Simulation summary

DFT (r2SCAN) predicts that v_La× (site 1 of 3) in La₅YIn₆ [C2/m] (24-atom supercell) has a largest displacement of a host atom of 0.643 angstrom.
DFT (r2SCAN) predicts that P_Ga× (site 1 of 4) in Ga₈NP₇ [R3] (32-atom supercell) has a largest displacement of a host atom of 0.316 angstrom.